1. tricadmium silicate [No. 129], Oᵢ defect: r2SCAN with HSE06 band edges number of unpaired electrons (q = +1) 1, number of unpaired electrons (q = 0) 0.00
2. (011)-oriented ordered ScSe₀.₂S₀.₈ surface [No. 71], outermost layer a half-occupied layer of Se, subsurface Sc: r2SCAN meta-GGA work function Φ 3.32 eV
3. (001)-oriented C11b FeAl₂ surface, outermost layer Al, subsurface Fe: r2SCAN meta-GGA work function Φ 3.32 eV
4. titanium(III) chloride [No. 15]: r2SCAN+U+rVV10 layer thickness between outermost atomic planes 2.83 Å, basal spacing of the crystal 5.82 Å, d_min (interlayer, atom to atom) 3.63 Å
5. SrSn(PO₄)₂ [No. 15], Li_Sr defect: r2SCAN with HSE06 band edges (remark: further charges may be stable) luminescence band width at 300 K for capture of an electron by the defect with charge 0 0.86 eV
6. Lu2ZnO4 [C2/m], (311) surface, ending in ZnO (out of ZnO4) over 3 O (out of ZnO4) and 2 Lu, from the bulk band edges: r2SCAN meta-GGA valence band maximum below the vacuum level 6.00 eV
7. (010)-oriented LaAgAs₂ surface [No. 57], outermost layer a half-occupied layer of Ag, subsurface 2 As: r2SCAN meta-GGA work function Φ 4.01 eV
8. (112)-oriented AgCuHgSiS₄ surface [No. 82], outermost layer S, subsurface AgCuHgSi, from the bulk band edges: HSE06 hybrid DFT valence band maximum below the vacuum level 7.17 eV
9. silicon-I, C_Si–Cᵢ pair: HSE06 hybrid DFT (remark: at or just beyond a band edge in HSE06) (+/0) CTL above the VBM -0.06 eV, (+/0) CTL below the CBM 1.21 eV
10. (110)-oriented CuMnSbO₆ surface [No. 102], outermost layer 3 O, subsurface Cu₂Mn₂Sb₂O₆, from the bulk band edges: r2SCAN+U conduction band minimum below the vacuum level 6.77 eV
11. BiCdS2Br [C2/m], O on Br's site, in the growth that favours it most: r2SCAN with HSE06 band edges ΔHf (EF = E_VBM + Eg/2) 1.62 eV
12. wurtzite GaN [P63mc], Al on Ga's site next to Sn on Ga's site: HSE06 hybrid DFT (remark: shallow levels aren't counted) only thermodynamically stable charge state 1 e